Q: What does LAK on r2SCAN geometries give for an O atom (bonded to 1 In and 2 Ga; 2.77 Å from the defect) at an O vacancy (charge 0; the missing O was bonded to 1 In, 1 Ga and 2 Zn; nearest metals Ga at 1.5 Å, In at 1.9 Å, Zn at 2.2 Å, Zn at 2.5 Å and In at 3.5 Å) in a-InGaZnO₄ cooled at a rate of 270 × 10¹² K/s (remark: such values missed their lab check; a learned potential made the glass)?
A: The nuclear quadrupole coupling constant C_Q of ¹⁷O is 5.56 MHz.